DFT results

HSE06-D3//r²SCAN+rVV10 run on HNMe2 adsorbed on Ge(100)-(2×1), with one OH and one H on each dimer, and every OH on the same side of the row, not dissociated, surface concentration 0.78E14 cm-2 (remark: not checked against measurements) finished: adsorption energy (negative if bound) = -0.81 eV
r²SCAN+rVV10//rev-vdW-DF2 run on SiHCl3* on Si-terminated CoSi2(111) (remark: the same calculation in rev-vdW-DF2 missed its lab check) finished: adsorption energy (negative if bound) = -0.41 eV, formation energy (against HCl(g), SiH4(g) and H2(g)) = -2.94 eV
RPA+rSE@PBEsol//r²SCAN+rVV10 run on AlMe3 adsorbed on bare bixbyite In2O3(111), not dissociated, surface concentration 0.56E14 cm-2 (remark: not checked against measurements; counts from the monomer, though the vapour can be largely dimers; at best metastable, as a reacted form is lower in r2SCAN+rVV10) finished: adsorption energy (negative if bound) = -2.20 eV
ωB97M-V//r²SCAN+rVV10 run on acetylacetone (enol) adsorbed on diamond(100)-(2×1), with one H on each dimer atom, not dissociated, surface concentration 0.99E14 cm-2 (remark: not checked against measurements) finished: adsorption energy (negative if bound) = -0.61 eV
RPBE-D3//r²SCAN+rVV10 run on EtOH adsorbed on bare wurtzite ZnO(10-10), not dissociated, surface concentration 0.75E14 cm-2 finished: adsorption energy (negative if bound) = -1.46 eV
HSE06-D3//r²SCAN+rVV10 run on HNEt2 adsorbed on hydroxylated monoclinic ZrO2(-111), with 4.5 bridging OH per nm², not dissociated, surface concentration 0.75E14 cm-2 (remark: not checked against measurements) finished: adsorption energy (negative if bound) = -1.40 eV
rev-vdW-DF2 run on CH3 on the Si/Ti-terminated (0001) surface of Ti5Si3 (remark: this method missed its lab check; the program warned about an electronic state) finished: adsorption energy (negative if bound) = -3.22 eV, formation energy (against CH4(g) and H2(g)) = -0.76 eV
RPA+rSE@PBEsol//r²SCAN+rVV10 run on RuO4 adsorption on fluorinated monoclinic HfO2(001), bridging F coverage 7.6 nm⁻², not dissociated, surface concentration 0.95E14 cm-2 (remark: not checked against measurements; one of several forms of this termination; the surface is metastable, as it has a lower form) finished: adsorption energy (negative if bound) = -0.88 eV
RPBE-D3//r²SCAN+rVV10 run on C2H6 adsorbed on Si(100)-(2×1), with one OH and one H on each dimer, and every OH on the same side of the row, coverage 0.85 per nm², intact (remark: not checked against measurements) finished: adsorption energy (negative if bound) = -0.20 eV
r²SCAN+rVV10//rev-vdW-DF2 run on CH3NH2 adsorbed on the Si-terminated HfSi(210) surface (b < c < a) (remark: the same calculation in rev-vdW-DF2 missed its lab check) finished: adsorption energy (negative if bound) = -1.61 eV, formation energy (against CH4(g), NH3(g) and H2(g)) = -0.46 eV
RPA+rSE@PBEsol//r²SCAN+rVV10 run on SiH4 on a-SiO2 with 4.1 F per nm², not dissociated, surface concentration 0.69E14 cm-2 (remark: not checked against measurements; one small patch, and a learned potential made the glass; the surface is metastable, as it has a lower form) finished: adsorption energy (negative if bound) = -0.25 eV
HSE06-D3//r²SCAN+rVV10 run on BMe3 adsorbed on β-Si3N4(0001) with 6.0 NH2 and 6.0 NH per nm², not dissociated, surface concentration 0.67E14 cm-2 (remark: not checked against measurements) finished: adsorption energy (negative if bound) = -0.96 eV